Computed values

* Cs5Mo4AsO16 (P-1): r²SCAN volumetric mass density 4.29 g/cc, decomposition energy (negative if stable) 24 meV/atom, cohesive energy 5.00 eV atom⁻¹
* Cu4Se3 (P63/m), (10-10) surface: r²SCAN surface energy γ 0.30 J/m^2
* LiNi5Sn3 (P63/mcm), (10-12) surface, no spin: r²SCAN (remark: perhaps lowered by a distortion) surface energy γ 1.12 J/m^2
* PdIn2 (Im-3m): r²SCAN G-modulus 41 GPa, Young's modulus 107 GPa
* chalcopyrite GaLiTe2: the study of doping limits (r²SCAN, against HSE06's band edges) p-type doping limit above the VBM 0.18 eV, n-type Fermi-level limit below E_C 0.85 eV, lower of the two doping limits, each measured into the gap from its band edge 0.18 eV
* rhombohedral Ti8Ga2C4Bi3 (No. 160): r²SCAN (remark: the magnetic order is undecided) net magnetic moment μ 0.05 μB per atom
* triclinic Al4LaC3N (No. 2): r²SCAN volumetric mass density 4.40 g/cc, decomposition energy (negative if stable) 11 meV/atom, cohesive energy 5.70 eV atom⁻¹
* MgB12C2 (Imma): r²SCAN volumetric mass density 2.72 g/cc, decomposition energy (negative if stable) -37 meV/atom, cohesive energy 6.28 eV atom⁻¹
* monoclinic Ti3K2O6 (No. 11): r²SCAN K_0 83 GPa
* BeO (F-43m): HSE calculated smallest valence-to-conduction band separation at the same k-point 9.47 eV; vs experimental value: BeO (wurtzite, P63mc): band gap = 10.63 eV (77 K, direct)
* marcasite-type RuSb2: r²SCAN volumetric mass density 8.87 g/cc, decomposition energy (negative if stable) -139 meV/atom, cohesive energy 4.08 eV atom⁻¹; vs experimental value: density = 9.18 g/cm³ (loellingite, 298 K)
* cubic GaNi20Ge2B6 (No. 225): r²SCAN K_0 239 GPa
* triclinic Bi4Ge5OsO18 (No. 1): r²SCANh net magnetic moment μ 0.00 μB per atom
* ScSCl (Pmmn): vdW-DF3-opt2 volumetric mass density 2.75 g/cc
* orthorhombic UCrO4 (No. 60): r²SCAN+U calculated smallest valence-to-conduction band separation at the same k-point 2.02 eV
* Si31C33 (P-43m): r²SCAN mean atomic volume 10.2 Å^3/atom
* Ti16N17 (P-1): r²SCAN+rVV10 volumetric mass density 5.25 g/cc, decomposition energy (negative if stable) -6 meV/atom, cohesive energy 6.85 eV atom⁻¹, Fermi-level density of states 0.31 per eV per atom
* Y5CuAgBi (Fmmm), neutral Bi vacancy, Bi-rich: GGA-PBEsol energy of formation 3.51 eV
* tetragonal AgBa8Li3Na4Te8F8 (No. 111), (1 1 3) surface: r²SCAN+rVV10 surface energy γ 0.57 J/m^2
* cubic Al2Sc6O (No. 225): r²SCAN volumetric mass density 3.28 g/cc, decomposition energy (negative if stable) 40 meV/atom, cohesive energy 4.76 eV atom⁻¹, Fermi-level density of states 0.82 per eV per atom
* orthorhombic ZnK2H4 (No. 62): r²SCAN calculated band gap 4.65 eV
* orthorhombic CsNO3 (No. 62), (0 1 1) surface: r²SCAN+rVV10 surface energy γ 0.26 J/m^2
* hexagonal VKCl3 (No. 194): r²SCAN+rVV10 enthalpy of formation -2.00 eV atom⁻¹; vs experimental value: VKCl3 (phase not stated): formation enthalpy = -235.1 kcal/mol
* EuCuSnGe24Si32P5 (P1): r²SCAN (remark: the magnetic order is undecided) net magnetic moment μ 0.11 μB per atom